Compound & Case & Method & Remark & Result \\
\hline
Pca2₁ HfO$_2$ with 6.25% Ti on the cation sites & (001) film at -3% biaxial strain, one quasi-random Hf30Ti2O64 cell, single domain, axis 1 the long one and 3 along the polarization as counted from fluorite & r2SCAN+rVV10 & not checked against measurements & piezoelectric tensor component e$_{33}$ -0.37 C/m²; piezoelectric tensor component e$_{31}$ -0.80 C/m²; piezoelectric tensor component e$_{32}$ -1.73 C/m²; piezoelectric tensor component e$_{15}$ -0.01 C/m²; piezoelectric tensor component e$_{24}$ 0.90 C/m² \\
wz-Al$_{0.67}$Sc$_{0.33}$N with a cation-site La concentration of 8.33% & (0001) film at +3% biaxial strain, one quasi-random Al28Sc16La4N48 cell, single domain & r2SCAN+rVV10 & not checked against measurements & piezoelectric tensor component e$_{33}$ 3.27 C/m²; piezoelectric tensor component e$_{31}$ -0.66 C/m²; piezoelectric tensor component e$_{15}$ -0.24 C/m²; piezoelectric modulus e$_{31}$,f of a laterally clamped film -3.15 C/m² \\
wz-GaN with a cation-site Sc concentration of 16.7% & (0001) film at -2% biaxial strain, one quasi-random Ga40Sc8N48 cell, single domain & r²SCAN & not checked against measurements & piezoelectric tensor component e$_{33}$ 0.71 C/m²; piezoelectric tensor component e$_{31}$ -0.60 C/m²; piezoelectric tensor component e$_{15}$ -0.39 C/m²; piezoelectric modulus e$_{31}$,f of a laterally clamped film -0.84 C/m² \\
wurtzite GaN with Zn on 2.08% of the cation sites and O on 2.08% of the anion sites & stress-free, one quasi-random Ga47ZnN47O cell, single domain & PBEsol & not checked against measurements & piezoelectric tensor component e$_{33}$ 0.76 C/m²; piezoelectric tensor component e$_{31}$ -0.42 C/m²; piezoelectric tensor component e$_{15}$ -0.29 C/m²; piezoelectric modulus e$_{31}$,f of a laterally clamped film -0.61 C/m² \\
polar orthorhombic (Pca21) ZrO2 with Lu on 12.5% of the cation sites and Ta on 12.5% of the cation sites & stress-free, one quasi-random Zr24Lu4Ta4O64 cell, single domain, axis 1 the long one and 3 along the polarization as counted from fluorite & HSE06 & not checked against measurements & piezoelectric tensor component e$_{33}$ -1.52 C/m²; piezoelectric tensor component e$_{31}$ -2.44 C/m²; piezoelectric tensor component e$_{32}$ -1.82 C/m²; piezoelectric tensor component e$_{15}$ -0.39 C/m²; piezoelectric tensor component e$_{24}$ 0.63 C/m² \\
polar orthorhombic (Pca21) HfO2 with Si on 6.25% of the cation sites & (001) film at -1% biaxial strain, one quasi-random Hf30Si2O64 cell, single domain, axis 1 the long one and 3 along the polarization as counted from fluorite & LDA & not checked against measurements & piezoelectric tensor component e$_{33}$ -1.61 C/m²; piezoelectric tensor component e$_{31}$ -1.92 C/m²; piezoelectric tensor component e$_{32}$ -1.90 C/m²; piezoelectric tensor component e$_{15}$ -0.32 C/m²; piezoelectric tensor component e$_{24}$ 0.88 C/m² \\
wz-ZnO with a cation-site Mg concentration of 50% & (0001) film at +2% biaxial strain, one quasi-random Zn24Mg24O48 cell, single domain & r²SCAN & not checked against measurements & piezoelectric tensor component e$_{33}$ 1.97 C/m²; piezoelectric tensor component e$_{31}$ -0.58 C/m²; piezoelectric tensor component e$_{15}$ -0.35 C/m²; piezoelectric modulus e$_{31}$,f of a laterally clamped film -2.13 C/m² \\
wurtzite GaN with Mg on 16.7% of the cation sites and Si on 16.7% of the cation sites & (0001) film at -2% biaxial strain, one quasi-random Ga32Mg8Si8N48 cell, single domain & PBEsol & not checked against measurements & piezoelectric tensor component e$_{33}$ 0.63 C/m²; piezoelectric tensor component e$_{31}$ -0.63 C/m²; piezoelectric tensor component e$_{15}$ -0.43 C/m²; piezoelectric modulus e$_{31}$,f of a laterally clamped film -0.80 C/m² \\
polar orthorhombic (Pca21) ZrO2 with Gd on 6.25% of the cation sites and compensating vacancies on 1.56% of the O sites & (001) film at -3% biaxial strain, one quasi-random Zr30Gd2O63 cell, single domain, axis 1 the long one and 3 along the polarization as counted from fluorite & PBEsol & not checked against measurements; functionals disagree widely & piezoelectric tensor component e$_{33}$ 0.37 C/m² \\
wurtzite AlN with La on 8.33% of the cation sites & (0001) film at +3% biaxial strain, one quasi-random Al44La4N48 cell, single domain & LDA & not checked against measurements & piezoelectric tensor component e$_{33}$ 2.41 C/m²; piezoelectric tensor component e$_{31}$ -0.53 C/m²; piezoelectric tensor component e$_{15}$ -0.28 C/m²; piezoelectric modulus e$_{31}$,f of a laterally clamped film -1.58 C/m² \\
HfO$_2$ (polar orthorhombic, No. 29) doped with Sc and Nb on 6.25% and 6.25% of the cation sites respectively & stress-free, one quasi-random Hf28Sc2Nb2O64 cell, single domain, axis 1 the long one and 3 along the polarization as counted from fluorite & HSE06 & not checked against measurements & piezoelectric tensor component e$_{33}$ -1.32 C/m²; piezoelectric tensor component e$_{31}$ -2.16 C/m²; piezoelectric tensor component e$_{32}$ -1.51 C/m²; piezoelectric tensor component e$_{15}$ -0.37 C/m²; piezoelectric tensor component e$_{24}$ 0.57 C/m² \\
wz-AlN with a cation-site Lu concentration of 8.33% & stress-free, one quasi-random Al44Lu4N48 cell, single domain & r2SCAN+rVV10 & not checked against measurements & piezoelectric tensor component e$_{33}$ 1.71 C/m²; piezoelectric tensor component e$_{31}$ -0.65 C/m²; piezoelectric tensor component e$_{15}$ -0.31 C/m²; piezoelectric modulus e$_{31}$,f of a laterally clamped film -1.25 C/m² \\